## Hf2ZrTiN4 in R-3m, (11-20) surface, 7.9 Å film
rev-vdW-DF2 results
work function: 3.51 eV

## CaNiPN, (100) thin film, ~7 Å thick, indexed on the ordered crystal's axes
DFT-HSE06 results
remark: doubtful: this k-mesh is coarse for a metal
work function: 3.09 eV

## Zr2CSi in Pmn21, (100) surface, 9.6 Å film
DFT-PBEsol results
work function: 3.43 eV

## Ti3PdNi2 (101) in P4/mmm, No. 123, film thickness 10.8 Å
DFT-HSE06 results
work function: 4.05 eV

## Heusler TaCo2Al (110), film thickness 6.2 Å
DFT-HSE06 results
remark: doubtful
work function: 4.61 eV

## VMoNbS6, sheet
DFT-PBEsol results
work function: 5.92 eV

## HfAg3 (100) in P4/nmm, No. 129, film thickness 6.4 Å
DFT-PBEsol results
work function: 3.84 eV

## Y3RhAl3Sn2 (10-10) in P-62m, No. 189, film thickness 6.2 Å
vdW-DF3-opt2 results
work function: 3.84 eV

## MgYAu4Zn2 (11-20) in R-3m, No. 166, film thickness 6.7 Å
DFT-PBEsol results
work function: 4.19 eV

## CoSn4 (010) in Ccce, No. 68, film thickness 11.5 Å
DFT-HSE06 results
work function: 4.31 eV

## Ti2PdCu2 (110) in P4/nmm, No. 129, film thickness 9.0 Å
HSEsol results
work function: 4.55 eV

## PdAuCuSn2, (11-20) thin film, thickness t ≈ 9 Å (ordered-cell indices), In substitution at the outermost Sn sites
DFT-r2SCAN results
work function: 4.54 eV

## MgTi5 (11-20) in P-6m2, No. 187, film thickness 7.3 Å
HISS results
work function: 3.51 eV

## YAg2GaAl (100) in P4/nmm, No. 129, film thickness 4.1 Å
DFT-PBEsol results
work function: 4.19 eV

## Pd8AuIn2 (001) in C2/m, No. 12, film thickness 12.1 Å
r²SCAN+SOC results
work function: 4.43 eV

## 1T-cobalt diselenide, atomically thin sheet, number of layers: 1
DFT-r2SCAN results
work function: 5.70 eV

## BaCrS3 (10-10) in P6_3/mmc, No. 194, film thickness 5.7 Å
DFT-r2SCAN results
work function: 4.24 eV

## Ca2Pt2In (100) in C2/c, No. 15, film thickness 9.7 Å
DFT-r2SCAN results
work function: 3.23 eV

## SrCaF2 in R-3m, (11-20) surface, 12.3 Å film
SOGGA results
work function: 2.32 eV

## VCdI4, neutral Cd vacancy (Vac_Cd) in a sheet, 36-atom supercell
WC results
work function: 5.11 eV

## Sc2InN in Cmcm, (001) surface, 9.0 Å film
MS1 results
work function: 3.30 eV

## Mn2FeGa (110) in Fm-3m, No. 225, film thickness 8.2 Å
rVV10 results
work function: 4.88 eV

## La3Ni2Si3 (010) in Cmcm, No. 63, film thickness 10.9 Å
DFT-PBEsol results
work function: 3.06 eV

## Pd2NiAu in R-3m, (11-20) surface, 4.1 Å film
r²SCAN+rVV10 results
work function: 4.85 eV

## HfNb2Se6 in C2/m, No. 12, atomically thin sheet, number of layers: 1
r²SCAN+SOC results
work function: 5.27 eV

## BaMgAu2 (11-20) in R-3m, No. 166, film thickness 14.1 Å
DFT-r2SCAN results
work function: 3.07 eV

## Ni7Al3 (010) in C2/m, No. 12, film thickness 5.4 Å
optPBE-vdW results
work function: 4.85 eV

## NiSi (nickel monosilicide), (001) thin film, thickness ~8 Å, Ti replacing the outermost Ni atoms
MGGAC results
work function: 4.55 eV

## CuAl2-type diiron boride (101), film thickness 6.4 Å
MS2 results
work function: 4.24 eV
experiment: Fe2B (I4/mcm): work function = 3.3 eV

## WMoAl2 (110) in P4mm, No. 99, film thickness 4.6 Å
DFT-PBEsol results
work function: 4.54 eV

## Ti2Ru (010) in Cmcm, No. 63, film thickness 6.6 Å
DFT-PBEsol results
work function: 4.42 eV

## Co5Ag3 (100) in Imm2, No. 44, film thickness 5.3 Å
DFT-PBEsol results
work function: 4.44 eV